formula; system; functional; remark; result
In-Ga-Zn oxide (amorphous, 4:1:1 metal atomic ratio); "In atom (bonded to 6 O; 3.77 Å from the defect) at interstitial H (charge -1; as a hydroxyl; nearest metals In at 2.6 Å, In at 2.7 Å, In at 2.8 Å, Zn at 3.2 Å and In at 3.2 Å)"; HSE06 on r²SCAN geometries; "such values missed their lab check, which had only other elements; a learned potential made the glass; it may ionize in a larger cell; metals trap two of the electrons, and in HSE06 such forms are almost never as stable as charge +1"; C_Q (e²qQ/h) of ¹¹⁵In -166 MHz
amorphous In-Ga-Zn oxide (In:Ga:Zn = 10:1:1); "In atom (bonded to 5 O; 2.94 Å from the defect) at an O vacancy with one H 2.6 Å away (charge -1; as H on metal; the missing O was bonded to 3 In; the metals nearest to the vacant site are In at 1.9 Å, In at 2.2 Å, In at 2.3 Å, In at 2.9 Å and Zn at 3.2 Å)"; r2SCAN; "such values missed their lab check, which had only other elements; a learned potential made the glass; it may ionize in a larger cell; metals trap two of the electrons, and in HSE06 such forms are almost never as stable as charge +1"; "C_Q (e²qQ/h) of ¹¹⁵In -183 MHz; quadrupole asymmetry parameter η 0.86"
In-Ga-Zn oxide (amorphous, 3:1:1 metal atomic ratio); In atom (bonded to 6 O at 2.08 to 2.44 Å), sample 8, generated by quenching, no defect introduced; r2SCAN; "such values missed their lab check, which had only other elements; a learned potential made the glass"; "C_Q (e²qQ/h) of ¹¹⁵In -135 MHz; quadrupole asymmetry parameter η 0.79"
amorphous In2O3; "In atom (bonded to 5 O; to 6 O without the defect; 2.25 Å from the defect) at an O vacancy (charge +2; the missing O was bonded to 3 In; nearest metals In at 2.3 Å, In at 2.3 Å, In at 2.6 Å, In at 3.0 Å and In at 3.5 Å)"; HSE06 on r²SCAN geometries; "such values missed their lab check, which had only other elements; a learned potential made the glass; includes a lasting rearrangement of the glass"; C_Q (e²qQ/h) of ¹¹⁵In 330 MHz
In-Ga-Zn oxide (amorphous, 2:3:1 metal atomic ratio); "In atom (bonded to 4 O; 3.90 Å from the defect) at interstitial H (charge +1; as a hydroxyl; nearest metals Ga at 2.4 Å, Ga at 2.5 Å, Ga at 2.9 Å, Ga at 2.9 Å and In at 3.4 Å)"; HSE06 on r²SCAN geometries; "such values missed their lab check, which had only other elements; a learned potential made the glass"; C_Q (e²qQ/h) of ¹¹⁵In -379 MHz
amorphous In-Ga-O with In:Ga = 1:2; "In atom (bonded to 5 O; 2.89 Å from the defect) at an O vacancy (charge 0; the missing O was bonded to 2 In and 1 Ga; nearest metals Ga at 1.6 Å, In at 1.7 Å, In at 2.7 Å, In at 2.9 Å and Ga at 3.4 Å)"; r2SCAN; "such values missed their lab check, which had only other elements; a learned potential made the glass"; "C_Q (e²qQ/h) of ¹¹⁵In 194 MHz; quadrupole asymmetry parameter η 0.86"
In-Ga-Zn oxide (amorphous, 3:2:1 metal atomic ratio); "In atom (bonded to 5 O; 3.94 Å from the defect) at an O vacancy (charge +2; the missing O was bonded to 1 In and 2 Ga; nearest metals Ga at 1.7 Å, In at 2.3 Å, Ga at 2.9 Å, Ga at 3.0 Å and In at 3.5 Å)"; HSE06 on r²SCAN geometries; "such values missed their lab check, which had only other elements; a learned potential made the glass"; C_Q (e²qQ/h) of ¹¹⁵In -189 MHz
In-Ga-Zn oxide (amorphous, 2:1:3 metal atomic ratio); In atom (bonded to 6 O at 2.09 to 2.39 Å), sample 3, generated by quenching, no defect introduced; r2SCAN; "such values missed their lab check, which had only other elements; a learned potential made the glass"; "C_Q (e²qQ/h) of ¹¹⁵In -199 MHz; quadrupole asymmetry parameter η 0.77"
amorphous In-Ga oxide (In:Ga = 2:1); "In atom (bonded to 6 O; 2.67 Å from the defect) at an O vacancy holding one H (charge +1; as H on metal; the missing O was bonded to 2 In and 1 Ga; nearest metals Ga at 1.9 Å, In at 2.1 Å, In at 2.7 Å, In at 3.3 Å and In at 3.5 Å)"; HSE06 on r²SCAN geometries; "such values missed their lab check, which had only other elements; a learned potential made the glass"; C_Q (e²qQ/h) of ¹¹⁵In -322 MHz
amorphous In-Ga oxide (In:Ga = 3:1); "In atom (bonded to 7 O; 3.17 Å from the defect) at interstitial H (charge -1; as H on metal; nearest metals In at 1.9 Å, In at 2.0 Å, Ga at 2.7 Å, In at 3.2 Å and In at 3.2 Å)"; HSE06 on r²SCAN geometries; "such values missed their lab check, which had only other elements; a learned potential made the glass; usually not the lowest form at this charge; includes a lasting rearrangement of the glass"; C_Q (e²qQ/h) of ¹¹⁵In 167 MHz
amorphous In-Zn-O with In:Zn = 5:1; "In atom (bonded to 6 O; 3.72 Å from the defect) at interstitial H (charge -1; as H on metal; nearest metals In at 1.7 Å, In at 1.8 Å, In at 2.7 Å, Zn at 3.4 Å and Zn at 3.6 Å)"; LAK on r²SCAN geometries; "such values missed their lab check, which had only other elements; a learned potential made the glass; usually not the lowest form at this charge"; C_Q (e²qQ/h) of ¹¹⁵In -171 MHz
amorphous In-Zn-O with In:Zn = 2:1; "In atom (bonded to 5 O; to 6 O without the defect; 2.57 Å from the defect) at an O vacancy holding two H (charge +2; as one H on metal and a hydroxyl; the missing O was bonded to 3 In and 1 Zn; nearest metals In at 2.1 Å, In at 2.1 Å, In at 2.6 Å, Zn at 2.9 Å and In at 3.2 Å)"; r2SCAN; "such values missed their lab check, which had only other elements; a learned potential made the glass"; "C_Q (e²qQ/h) of ¹¹⁵In 291 MHz; quadrupole asymmetry parameter η 0.65"